| compound | system | method | remark | mean metal–anion–metal bridging angle between octahedra [°] | maximum deviation from 90° of the angles between lattice vectors [°] |
|---|---|---|---|---|---|
| perovskite modification of YScO$_{3}$ | space group 62 (Pnma), zero applied stress, pseudo-cubic basis with c ≥ b ≥ a | GGA-PBEsol | not checked against measurements | 139.5 | 3.0 |